Within r²SCAN, Pt at a Σ = 13 (431)[-111] symmetric tilt GB in body-centred cubic Mo (Mo substitutional site, 2.3 Å off the boundary plane, 1 solute/1.01 nm²) (remark: this method missed its lab check) is found to have a solute segregation energy, referenced to a substitutional site in bulk Mo (negative values favour segregation) of -0.64 eV.